Computed values

Ca1 O8 Sr1 W2 in #82
functional: DFT (PBEsol)
ΔEf: -2.70 eV per atom

Bi1 In1 Se2 Te1 in #166
functional: PET-OMat-S+D3(BJ) (machine-learned potential)
ΔEf: -0.35 eV per atom

Ag2 Ba1 Si1 in #160
functional: r2SCAN meta-GGA
ΔEf: -0.17 eV per atom

Ba2 Ga1 O1 Sr1 in #123
functional: MACE-MPA-0 (machine-learned potential)
ΔEf: -1.20 eV per atom

S4 Sc5 Se1 in #71
functional: DFT-LDA
ΔEf: -2.14 eV per atom

Cu1 Ni2 Zn1 in #225
functional: DFT (PBEsol)
ΔEf: -0.13 eV per atom

Al4 Ru5 Ti3 in #25
functional: DFT (PBEsol)
ΔEf: -0.62 eV per atom

Cr1 Fe2 Mo1 Ti4 in #123
functional: MS-B86bl
remark: doubtful: the cells may be in different spin or electronic states, so their differences needn't come from the stated change
ΔEf: -0.14 eV per atom

Ga1 Hf1 Na1 Te4 in #8
functional: DFT (PBEsol)
ΔEf: -0.57 eV per atom

HfPd3Te2Se6 in P1
functional: WC
remark: doubtful: it includes the strain energy of another functional's geometry
ΔEf: -0.49 eV per atom

C4 Cr2 Mo1 Ta1 in #10
functional: DFT (PBEsol)
ΔEf: -0.08 eV per atom

Al1 As4 N3 Sb6 in #160
functional: rMS-RPBEl
remark: doubtful: it includes the strain energy of another functional's geometry
ΔEf: 0.37 eV per atom

Ca1 O6 Ru2 Sr1 in #123
functional: DFT (PBEsol)
remark: doubtful
ΔEf: -1.84 eV per atom

Ba2 O1 Sr1 Tl1 in #123
functional: DFT-LDA
ΔEf: -1.56 eV per atom

Al1 Ir1 Li1 Ta1 in #216
functional: RPA@r2SCAN
ΔEf: -0.70 eV per atom

Hf1 V4 Zr1 in #8
functional: HSE06 hybrid DFT
ΔEf: 0.06 eV per atom

Li2O (lithium oxide) in #141
functional: r2SCAN meta-GGA
ΔEf: -1.69 eV per atom
measured: Li2O (cubic, Fm-3m): formation enthalpy -597.9 kJ/mol (298.15 K)

Au1 Sb3 Sn2 in #8, ordered Cm structure
functional: r2SCAN meta-GGA
ΔEf: 0.01 eV per atom

Cu1 In1 O4 Sb1 in #74
functional: r2SCAN meta-GGA
ΔEf: -1.13 eV per atom

TiFe3Al2 in P4/mmm
functional: PET-OMat-S (machine-learned potential)
ΔEf: -0.37 eV per atom

Au7 Cr3 in #12
functional: HSE06 hybrid DFT
remark: not the ground state; doubtful: it includes the strain energy of another functional's geometry
ΔEf: -0.10 eV per atom

Ag1 As1 P2 Si2 in #9
functional: DFT (PBEsol)
ΔEf: -0.08 eV per atom

H1 P1 S5 Zn2 in #2
functional: SevenNet-0 (machine-learned potential)
ΔEf: -0.41 eV per atom

Rb2PtBrCl2I in Amm2
functional: DFT (PBEsol)
ΔEf: -1.27 eV per atom

La1 O4 Sr1 in #12, ordered, space group C2/m, 64% unlike pairs
functional: DFT (PBEsol)
ΔEf: -2.38 eV per atom

CeCu2P2 in I4/mmm
functional: DFT (PBEsol)
ΔEf: -0.77 eV per atom

Cd1 Cu2 Sn1 Te4 in #1
functional: DFT-LDA
remark: doubtful: it includes the strain energy of another functional's geometry
ΔEf: -0.09 eV per atom

Co4 Cu1 In3 in #123
functional: DFT (PBEsol)
ΔEf: 0.17 eV per atom

P1 Pd2 Te3 in #164
functional: TM
ΔEf: -0.19 eV per atom

C2 Nb1 Ti5 in #6
functional: PET-OMat-S (machine-learned potential)
ΔEf: -0.42 eV per atom

Ge2 S1 Sn2 Te3 in #47
functional: PET-OMAD-S (machine-learned potential)
ΔEf: -0.19 eV per atom

Hf1 Pt1 Se4 in #12
functional: GAM
remark: doubtful: it includes the strain energy of another functional's geometry
ΔEf: -0.40 eV per atom